{"formula": "Ag5 Ba2 Bi1 S3 Se3", "sg": "Cm", "xc": "HSE06 hybrid DFT", "remark": "doubtful: it includes the strain energy of another functional's geometry", "ΔE_mix vs. C2/m Ba2Ag5BiS6 and C2/m Ba2Ag5BiSe6 [meV atom⁻¹]": 7.303}
{"formula": "CsRb2Ir3Te6", "sg": "Cm", "xc": "DFT (PBEsol)", "E_form [eV atom⁻¹]": -0.50}
{"formula": "Ca2 S3 Y1", "sg": "P-3m1", "case": "+1.5% uniaxial strain along [0001]", "xc": "PET-OMat-S (machine-learned potential)", "lowest Γ-point phonon frequency excluding acoustic modes (imaginary reported as negative) [cm-1]": 112.4}
{"formula": "orthorhombic-II HfO2", "case": "-3% uniaxial strain along [010]", "lab value": "unstrained HfO2 (phase not stated): band gap = 5.8 eV (approximate value)", "xc": "WC", "calculated band gap Eg [eV]": 3.00}
{"formula": "In1 P1", "case": "-2% biaxial strain in the (110) plane", "xc": "LDA+SOC", "strain energy Es [meV atom⁻¹]": 8.474, "mean in-plane normal stress in the tension-positive convention [GPa]": -2.773}
{"formula": "GaAlB2Sb4", "sg": "Pmm2", "case": "+3% biaxial strain in the (001) plane, other dimensions held", "xc": "HSE06 hybrid DFT", "calculated band gap Eg [eV]": 0.45}
{"formula": "Au2 Cu1 Mo1", "sg": "P4mm", "xc": "r2SCAN meta-GGA", "remark": "doubtful", "mean Fermi speed [10⁵ m/s]": 4.039}
{"formula": "Rb2AuCuSe2", "sg": "C2/m", "case": "+1% uniaxial strain along [100]", "xc": "DFT (PBEsol)", "strain energy Es [meV atom⁻¹]": 0.280, "tension-positive uniaxial stress [GPa]": 0.266}
{"formula": "Cl3 Li7 O2", "sg": "I4/mmm", "xc": "vdW-DF3-opt1", "mean atomic volume [Å3/atom]": 12.3}
{"formula": "HfV2Rh9", "sg": "P-3m1", "case": "-0.8% biaxial strain in the (0001) plane", "xc": "MACE-MPA-0 (machine-learned potential)", "lowest Γ-point phonon frequency excluding acoustic modes (imaginary reported as negative) [cm-1]": 84.05}
{"formula": "Ag1 K1 Se1", "sg": "P4/nmm", "case": "+1.8% shear strain between [001] and [110]", "xc": "DFT (PBEsol)", "lowest Γ-point phonon frequency excluding acoustic modes (imaginary reported as negative) [cm-1]": 43.37}
{"formula": "Br4 Cl2 Cs1 Li1 Sn1", "sg": "C2", "xc": "PET-MAD-S 1.6 (machine-learned potential)", "lowest Γ-point phonon frequency excluding acoustic modes (imaginary reported as negative) [cm-1]": 28.95}